Q: What does r2SCAN+rVV10 give for the reaction O-H* + SiMe3(NMe2) → O-SiMe2(NMe2)* + CH4 (first ligand exchange) on amorphous SiO2 with 4.1 OH per nm² (1.45 nm² cell) (remark: one patch of a glass that a learned potential made)?
A: The Bader charge of the reacting O atom at the transition state is -1.58 e, the Bader charge of the reacting H atom at the transition state is 0.02 e, the Bader charge of the reacting Si atom at the transition state is 2.90 e and the Bader charge of the reacting C atom at the transition state is -0.15 e.

Task: estimate the r2SCAN+rVV10 result for the reaction SiH3(nBu) → SiH2(nBu)* + H* (SiH3(nBu) = butylsilane) on amorphous Al₂O₃ film surface with an areal OH density of 7.2/nm² (1.11 nm² supercell) (remark: one patch of a glass that a learned potential made; the slab has a lower form).
Answer: Bader charge of the reacting O atom at the transition state -1.75 e, Bader charge of the reacting Al atom at the transition state 2.54 e, Bader charge of the reacting Si atom at the transition state 2.92 e and Bader charge of the reacting H atom at the transition state -0.74 e

Q: What does r2SCAN+rVV10 give for the reaction Mo(CO)5* + H2 → Mo(CO)5(H2) (which leaves the surface) on β-Si3N4(0001) with 6.0 OH and 6.0 NH per nm², carrying the product of Mo(CO)6 → Mo(CO)5* + CO (1.50 nm² supercell) (remark: the saddle may be that of another motion; the slab has a lower form)?
A: The Bader charge of the reacting O atom at the transition state is -1.47 e and the Bader charge of the reacting Mo atom at the transition state is 1.39 e.

Task: estimate the r2SCAN+rVV10 result for the reaction O-H* + Hf(NMe2)4 → O-Hf(NMe2)3* + HNMe2 (Hf(NMe2)4 = tetrakis(dimethylamido)hafnium) at a full inhibitor layer of ethanethiol (bound by EtSH + OH* → C2H5S* + H2O; 3.3 per nm²), less one molecule per cell, on amorphous HfO₂ film surface with an areal OH density of 6.7/nm² (1.19 nm² supercell) (remark: an unconfirmed saddle; one patch of a glass that a learned potential made).
Answer: Bader charge of the reacting O atom at the transition state -1.34 e, Bader charge of the reacting H atom at the transition state 0.44 e, Bader charge of the reacting Hf atom at the transition state 2.41 e and Bader charge of the reacting N atom at the transition state -1.17 e